According to r²SCAN, interstitial N paired with Ir substituting for Cu in Cu (copper) [Fm-3m] (3.16 Å pair in a 108-site cell, 3 host atoms common to both first shells, N–Cu coordination number 6) has a change in the relaxation volume on pairing of -0.5 Å³, a largest displacement of a host atom of 0.14 Å, a Bader charge of Ir of -0.67 e, a shortest Ir-Cu distance of 2.53 Å, a displacement of Ir off the lattice site of 0.06 Å and a Bader charge of N of -1.18 e.
At the RPBE//rev-vdW-DF2 level, the reaction ZrCl4(g) + 3 Al(CH3)3(g) → ZrAl3(s) + 5/2 C2H6(g) + 4 CH3Cl(g) (remark: this method missed its lab check, putting depositions too far uphill) shows an electronic reaction energy of 3.08 eV, a reaction free energy with each gas at 1 bar (200 °C) of 2.88 eV, a reaction free energy with each gas at 1 bar (300 °C) of 2.78 eV and a reaction free energy with each gas at 1 bar (400 °C) of 2.70 eV.
According to HSE06 on r²SCAN geometries, an O atom (bonded to 3 Ga at 1.85 to 1.87 Å) in a-In-Ga-O (cation ratio In:Ga = 1:5) (quenched, defect-free, sample ID 4) (remark: such values missed their lab check; a learned potential made the glass) has a quadrupole coupling C_Q of ¹⁷O of 5.21 MHz.
At the r²SCAN level, an O atom (bonded to 1 In and 2 Ga; 3.18 Å from the defect) at interstitial H (charge +1; as a hydroxyl; nearest metals Ga at 2.5 Å, Ga at 2.6 Å, Ga at 2.6 Å, Ga at 3.1 Å and Ga at 3.2 Å) in In-Ga-Zn oxide (amorphous, 1:4:1 metal atomic ratio) (remark: not checked against measurements; a learned potential made the glass; without the cell's charged background, about 0.2 eV higher per unit of positive charge; with the core hole its sign may differ) shows an initial-state O 1s binding-energy shift (relative to its element's mean in the defect-free film) of -0.46 eV and an initial-state O 1s binding-energy shift (relative to the same atom without the defect) of 0.04 eV.
According to ωB97M-V//ωB97X-D3(BJ), the gas-phase abstraction Ni(Me-amd)2 + CH3 → Ni(CH3NC(CH2)NCH3)(Me-amd) + CH4 (Me-amd: N,N'-dimethylacetamidinate) (remark: this method missed its lab check on transition metals' reaction enthalpies) has a reaction enthalpy at 298 K of -31.1 kJ/mol, a Gibbs energy of reaction at 100 °C and 1 bar of -32.5 kJ/mol, a Gibbs energy of reaction at 200 °C and 1 bar of -32.8 kJ/mol, a Gibbs energy of reaction at 300 °C and 1 bar of -33.2 kJ/mol and a Gibbs energy of reaction at 400 °C and 1 bar of -33.5 kJ/mol.
At the B3LYP-D4/C-PCM level, the first transition state in the aqueous cleavage of the Si-O bond of Si(OH)F2-OSi(OH)3 (a cluster model of SiO2) by HO2⁻ (keeping its O-O bond) (3 further explicit waters, etchant at 1 mol/L, associative path; at this point: Si-O forms and H transfer) shows a Si-O distance (bond to the leaving group) of 1.603 Å, a magnitude of the imaginary frequency of 618 cm-1, a Si-O distance (forming bond) of 2.604 Å and an angle between the forming bond and the bond to the leaving group of 83 degrees.
At the G0W0 from r²SCAN + r²SCAN relaxation energies level, an interstitial Mo atom in Ga7AlAs8 [F-43m] (atomically ordered alloy) (remark: a lower state may be missing; spin-orbit coupling matters here, and is left out; less sure for a partly filled d or f shell; not converged with the cell's size; not checked against measurements) shows a transition level above valence band (+1/0) of 0.82 eV.
At the r²SCAN level, diffusion of Nb along the fcc Rh Σ5 (310)[001] symmetric tilt GB (remark: this method missed its lab check; may depend on the cell's width) shows a migration barrier of the Nb interstitial or interstitialcy (along [001]) of 0.65 eV.
According to TASK on r²SCAN geometries, MgZnO2 (Pmc21) with 6.25% of the O sites occupied by Cl (2.6×10²¹ cm⁻³) (ordered alloy, periodic array of neutral dopants, site beside 2 Mg and 2 Zn, at the undoped r2SCAN lattice, site symmetry m, no spin-orbit coupling) (remark: not checked against measurements; another form is close in energy, and other methods may prefer it) has a Fermi level above the conduction band edge of 1.463 eV.
According to r²SCAN, hydrogen interstitial (H_i) in amorphous In-Sn oxide with In:Sn = 5:1 (155-atom supercell, sample 3) (remark: a learned potential made the glass; not checked against measurements) has a mean energy over all O sites, relative to the most stable form found (charge +1) of 0.99 eV and a standard deviation of the energy over all O sites (charge +1) of 0.42 eV.
At the DD-PBE0 on HSE06 geometries level, the complex formed by N substituting for O and Hf substituting for La in hexagonal lanthana [P-3m1] (charge +1, spin 1/2, on the O site with 6 La at a mean 2.73 Å, about C1 symmetry, nucleus: La with 6 O at 2.36 to 2.77 Å and 1 N at 2.65 Å, 2.65 Å from the atom with the most spin) (remark: this charge is never the stable one; the isotropic part lacks core polarization) shows an isotropic ¹³⁹La hyperfine coupling a of 140 MHz and an axial ¹³⁹La hyperfine coupling b (A∥ = a + 2b) of 40.4 MHz.
According to HSE06, Ru on Ti's site in rutile TiO2 [P42/mnm] (charge +1, spin 3/2, about D2h symmetry, nucleus: Ru with 6 O at 1.92 to 1.96 Å, part of the defect and with the most spin) has a net spin on the atom (in its Voronoi cell) of 2.082 electrons, a net s spin on the atom (in its PAW sphere) of 0.008 electrons, a net p spin on the atom (in its PAW sphere) of 0.006 electrons and a net d spin on the atom (in its PAW sphere) of 2.057 electrons.
At the HSE06 level, a Ge vacancy near the interface of GeO2 on Ge(001) (7.9 Å into the Ge from interface 1, at a site bonded to 4 Ge) (remark: one site in one model) shows a net spin moment (charge state -1) of 1 μB, a shortest distance across the vacancy, Ge-Ge (charge state -1) of 3.12 Å and a largest Hirshfeld spin of one atom, on Ge (charge state -1) of 0.24 μB.
At the r²SCAN ΔSCF on r²SCAN+rVV10 geometries level, a C atom (bonded to 2 H, C and Zn; one of 2 alike) of intact adsorbed ZnEt2 on β-Si3N4(10-10) with 4.5 NH2 and 4.5 NH per nm² (coverage 0.76 per nm²) (remark: its lab check passed, but had no case like this) shows a core-level C 1s binding energy (from the vacuum level of the adsorbate-free surface, calibrated to one measured line) of 287.65 eV.
According to r²SCAN, an O atom (bonded to 3 In and 1 Zn; 3.04 Å from the defect) at an O vacancy holding one H (charge -1; as H on metal; the missing O was bonded to 2 In and 2 Zn; nearest metals Zn at 1.9 Å, In at 2.1 Å, Zn at 2.4 Å, In at 2.5 Å and Zn at 2.9 Å) in a-In-Zn-O (cation ratio In:Zn = 1:2) (remark: not checked against measurements; a learned potential made the glass; it may ionize in a larger cell; metals trap two of the electrons, and in HSE06 such forms are almost never as stable as charge +1; includes a lasting rearrangement of the glass; without the cell's charged background, about 0.2 eV higher per unit of positive charge; with the core hole its sign may differ) has an initial-state O 1s binding-energy shift (relative to its element's mean in the defect-free film) of -0.43 eV and an initial-state O 1s binding-energy shift (relative to the same atom without the defect) of 0.10 eV.
At the rev-vdW-DF2//r²SCAN+rVV10 level, the etch step (*Si)2(*SiF)SiF + HF(g) → (*Si)2SiF2 + *SiHF (HF breaking the Si-Si dimer bond; biaxially strained by +2%) on Si(100)-(2×1), with one F on each dimer atom (1.23 nm² cell) (remark: r2SCAN+rVV10 missed its lab check on barriers) shows an activation barrier (from the adsorbed state) of 1.45 eV.
According to r²SCAN on r²SCAN+rVV10 geometries, a Si atom (in a molecule with no bond to the surface; bonded to N and 3 C) of intact adsorbed SiMe3(NEt2) on H_fcc/Ru(0001) at θ_H = 1 (adsorbate coverage of 0.99 per nm²) (remark: at best metastable, as a reacted form is lower) has a Bader charge of Si (ground state) of 2.87 e.
At the r²SCAN level, brittle cleavage along a (111) sheet of Pd solutes occupying Ir lattice sites in Ir (iridium) [Fm-3m] (Pd coverage 3.91 atoms nm⁻² or 1 per 4 primitive 1×1 cells, no net cell charge, cleavage through a 2.22 Å interlayer gap) (remark: not checked against measurements) shows a change in the rigid work of separation per Pd atom (from the pure crystal's) of -0.47 eV, a peak traction (in rigid separation) of 39.0 GPa and a relative change in the peak traction (from the pure crystal's) of -8.1 %.
At the r²SCAN+rVV10 level, a slab model of the orthorhombic Pca21 HfO2 (011) surface (free-standing, 8 cation layers) (P along c, 1 F⁻ added to the P+ surface and 1 H⁺ to the P− surface per 37 Å²) (remark: not checked against measurements; the bare film is only metastable) shows an energy change from the bare film (per pair of charges put on the faces, taking up HF, negative if favorable) of -3.737 eV.
At the PBEsol ΔSCF on r²SCAN geometries level, the complex formed by an interstitial H atom and Y substituting for Al in wurtzite aluminum nitride [P63mc] (charge -1, atom: Al with 1 H at 1.76 Å and 4 N at 1.88 to 1.96 Å, 1.8 Å from the defect) (remark: such values missed their lab check, which had only other elements) shows a core-level Al 2p binding-energy shift (relative to the perfect crystal) of -0.80 eV.
At the r²SCAN+rVV10 level, initially bare 4H-SiC(11-20), after adsorbing 7.5 O per nm² (1.07 nm² cell) (remark: a rebuilt layer, which a real surface needn't reach) shows a number of broken back bonds in the cell of 14.
At the harmonic transition-state theory on r²SCAN+rVV10//rev-vdW-DF2 level, the SiH3N(CH3)2* → SiH2N(CH3)2* + H* step on PtSi(011) with Si termination, axes b < a < c, and 6.3 Cl per nm² preadsorbed (surface cell area 1.58 nm²) (remark: the same calculation in rev-vdW-DF2 missed its lab check on clean surfaces' barriers; may be too fast, as any rise to the separated fragments isn't counted) shows a log10 of the forward rate constant in s⁻¹ (200 °C) of 0.6, a log10 of the forward rate constant in s⁻¹ (300 °C) of 2.3, a log10 of the forward rate constant in s⁻¹ (400 °C) of 3.5 and a log10 of the reaction probability per collision from the gas (300 °C, if the layer doesn't block it) of -11.3.
At the r²SCAN on HSE06 geometries level, the complex formed by Ge substituting for Al and C substituting for Al in sapphire (aluminum oxide) (charge -1, spin 1/2, about C3 symmetry, nucleus: C with 3 O at 1.41 Å and 1 Ge at 1.91 Å, part of the defect, 1.91 Å from the atom with the most spin) (remark: this charge is never the stable one; in a test radical the isotropic part was over 25% off the all-electron value) shows an isotropic ¹³C hyperfine coupling a of 28.7 MHz and an axial ¹³C hyperfine coupling b (A∥ = a + 2b) of 4.12 MHz.
According to PBEsol on r²SCAN geometries, Ti migration by the vacancy mechanism in NbAl3 [I4/mmm] (on Al's site, paired with a vacancy of Al) (remark: not checked against measurements; an upper bound; activation energies built on it missed their lab check) has a migration barrier (within the (001) plane) of 1.25 eV, a upper bound on the migration barrier (in all three dimensions) of 1.52 eV and a top of the highest hop in which the guest moves (above the lowest guest-vacancy pair) of 0.84 eV.
At the r²SCAN level, an O atom (bonded to 2 In and 2 Zn; 3.60 Å from the defect) at interstitial H (charge -1; as a hydroxyl; nearest metals Zn at 2.5 Å, Zn at 2.6 Å, In at 2.7 Å, In at 2.7 Å and In at 2.8 Å) in a-In-Zn-O (cation ratio In:Zn = 5:1) (remark: not checked against measurements; a learned potential made the glass; it may ionize in a larger cell; metals trap two of the electrons, and in HSE06 such forms are almost never as stable as charge +1; without the cell's charged background, about 0.2 eV higher per unit of positive charge; with the core hole its sign may differ) shows an initial-state O 1s binding-energy shift (relative to its element's mean in the defect-free film) of -0.18 eV and an initial-state O 1s binding-energy shift (relative to the same atom without the defect) of -0.14 eV.
At the RPBE level, a single Sn adatom at a close-packed step of Mo(110) (remark: the same calculation in r2SCAN+rVV10 missed its lab check on barriers) shows a hopping barrier on the upper terrace of 0.383 eV, a hopping barrier along the step's foot of 0.336 eV, a barrier for descending the step by a hop, from its upper edge of 0.721 eV, a Ehrlich-Schwoebel barrier by a hop (descent saddle less terrace saddle) of 0.554 eV, a barrier for descending the step by exchange, from its upper edge of 0.978 eV and a Ehrlich-Schwoebel barrier by exchange (descent saddle less terrace saddle) of 0.810 eV.
According to r²SCAN+rVV10, the band of the Si-O stretch of OH bonded to Si (mixed with the bend of OH bonded to Si; motion of the slab's own bonds; 5 modes per cell) at the reacting site before the step O-H* + Ir(EtCp)(cod) → O-Ir(cod)* + EtCpH (cod = 1,5-cyclooctadiene) on α-cristobalite SiO2(101) with a single-silanol density of 4.9 nm⁻² (cell area 1.6 nm²) (remark: not checked against measurements) has an infrared intensity (per cell, field normal to the surface) of 370 km/mol.
At the rev-vdW-DF2 level, Si3H8* + Cl* -> SiH3SiH2SiH2* + HCl* on Ni/Si-terminated NiSi(111), Cl precoverage 6.9 per nm² (surface cell area 1.16 nm²) (remark: this method missed its lab check on clean surfaces' barriers; an adsorbed state may be short-lived; the layer rearranges into a higher form than its reference, and a lower one may exist; the surface itself rearranges) shows an activation barrier from the separately adsorbed reactants of 1.17 eV.
According to HSE06, Cr substituting for Si in zinc-blende SiGe (an ordered alloy, charge 0, spin 1, about Td symmetry, nucleus: Si with 4 Ge at 2.40 Å, 5.53 Å from the atom with the most spin, mean of 6 alike) (remark: may be spin-contaminated; the isotropic part lacks core polarization) has an isotropic ²⁹Si hyperfine coupling a of -0.24 MHz and an axial ²⁹Si hyperfine coupling b (A∥ = a + 2b) of -0.15 MHz.
According to ωB97M-V/SMD//B3LYP-D4, the aqueous reaction of water with the SiCN model cluster Si(CH3)2(NH2)-NHSiH3 that breaks the Si–N bond (microsolvated by 3 additional waters, in pure water, associative channel) (remark: this method missed its lab check; rough, as its top isn't a saddle; ωB97M-V's Si-N barriers are far below those from measured etch rates) has a Gibbs energy barrier at 25 °C (largest rise from the reactants or any minimum reached first) of 83.5 kJ/mol and a log10 of the Eyring rate per bond in s⁻¹ (25 °C, in pure water) of -1.8.
At the HSE06 level, the complex formed by S substituting for N and C substituting for B in cubic boron nitride (charge +1, spin 1/2, about C3v symmetry, nucleus: N with 1 C at 1.46 Å and 3 B at 1.56 to 1.61 Å, 1.46 Å from the atom with the most spin, mean of 3 alike) shows a principal ¹⁴N hyperfine value (smallest in size) of 4.47 MHz, a principal ¹⁴N hyperfine value (middle in size) of 5.19 MHz, a principal ¹⁴N hyperfine value (largest in size) of 6.80 MHz and a core-polarization part of the isotropic ¹⁴N hyperfine coupling of 1.04 MHz.
At the BEEF-vdW on rev-vdW-DF2 geometries level, an ordered monolayer of the silanetriol C12H28O3Si (O-H* + R-Si(OH)3 → O-Si(OH)2R* + H2O, R = dodecyl) on hydroxylated m-ZrO2(-111), 4.5 bridging OH groups per nm² (4.51 × 10¹⁴ molecules/cm², 2 per cell) (remark: not checked against measurements; the silanes aren't cross-linked; includes a rearrangement of the surface) shows a reaction energy per molecule (from the uncoated surface and the gas, negative if favourable) of -1.09 eV.